Computed values

Zn3Cd2SSe4 (R3m)
functional: Stillinger-Weber (force field)
polycrystalline shear modulus in the Voigt-Reuss-Hill approximation: 32.46 GPa
Young's modulus (Voigt–Reuss–Hill average): 83.31 GPa
C11: 115.9 GPa
C12: 43.48 GPa
C13: 37.77 GPa
C33: 107.8 GPa

Sr3ZnO4 (Cmmm)
functional: rigid-ion Morse (force field)
remark: doubtful: it relaxed to a cell whose proportions differ from the given one's by over 8%
polycrystalline shear modulus in the Voigt-Reuss-Hill approximation: 34.69 GPa
Young's modulus (Voigt–Reuss–Hill average): 89.82 GPa
isotropic Poisson ratio (VRH): 0.295
vL (polycrystal): 4.721 km/s
S-wave velocity of the polycrystalline material: 2.547 km/s
ΘD (elastic): 341.5 K

Hg4ZnSSe4 (Imm2)
functional: Stillinger-Weber (force field)
polycrystalline shear modulus in the Voigt-Reuss-Hill approximation: 21.85 GPa
Young's modulus (Voigt–Reuss–Hill average): 58.33 GPa
isotropic Poisson ratio (VRH): 0.334
vL (polycrystal): 3.387 km/s
S-wave velocity of the polycrystalline material: 1.690 km/s
ΘD (elastic): 189.6 K

Zn5MgO6 (P31m)
functional: PET-MAD-S 1.6+D3(BJ) (machine-learned potential)
polycrystalline shear modulus in the Voigt-Reuss-Hill approximation: 41.07 GPa
Young's modulus (Voigt–Reuss–Hill average): 112.7 GPa
C11: 205.2 GPa
C12: 127.2 GPa
C13: 110.9 GPa
C33: 208.2 GPa

Ni3Mo (Pm-3n)
functional: MACE-MPA-0 (machine-learned potential)
polycrystalline shear modulus in the Voigt-Reuss-Hill approximation: 31.14 GPa
Young's modulus (Voigt–Reuss–Hill average): 89.70 GPa
relative energy E_rel (reference: I4/mmm structure): 60.01 meV atom⁻¹
isotropic Poisson ratio (VRH): 0.440

Ga3InZn2O8 (R-3m)
functional: DFT-PBEsol
polycrystalline shear modulus in the Voigt-Reuss-Hill approximation: 75.14 GPa
Young's modulus (Voigt–Reuss–Hill average): 196.9 GPa
C11: 281.7 GPa
C12: 120.2 GPa
C13: 108.7 GPa

PdFrH (Cmcm)
functional: PET-MAD-S 1.6 (machine-learned potential)
polycrystalline shear modulus in the Voigt-Reuss-Hill approximation: 5.33 GPa
Young's modulus (Voigt–Reuss–Hill average): 14.57 GPa
isotropic Poisson ratio (VRH): 0.366
vL (polycrystal): 1.962 km/s
S-wave velocity of the polycrystalline material: 0.903 km/s
ΘD (elastic): 99.81 K

Hg2Mg3Se3Te2 (Cm)
functional: PET-OMat-S (machine-learned potential)
polycrystalline shear modulus in the Voigt-Reuss-Hill approximation: 14.39 GPa
Young's modulus (Voigt–Reuss–Hill average): 38.41 GPa
isotropic Poisson ratio (VRH): 0.335
vL (polycrystal): 3.346 km/s
S-wave velocity of the polycrystalline material: 1.666 km/s
ΘD (elastic): 177.3 K